Simulation summary

When the aqueous cleavage of the Ga-P bond of Ga(OH)2(H2O)-PH2 (a cluster model of GaP) by H3PO4 (4 further explicit waters, etchant at 1 mol/L, a path on which the metal first binds the new group) is calculated with ωB97M-V/C-PCM//B3LYP-D4 (remark: this method missed its lab check; in ωB97M-V/SMD it lies below a neighboring minimum, so is no barrier from that side; includes the metal's uptake of water; the metal may hold too few waters), the Gibbs energy ΔG of the Ga–P bond-breaking transition state TS3 at 25 °C referenced to infinitely separated reactants is -29.6 kJ/mol.
We ran HSE06-D3(BJ) on r²SCAN+rVV10 geometries on an antiparallel bilayer of GaSe-type AlS on PtS2 in AbC AccA stacking (sites lettered from the bottom, anions in capitals, strained to a common lattice) (remark: not checked against measurements) and found that its electrostatic potential difference (vacuum above minus vacuum below) is 149.4 mV.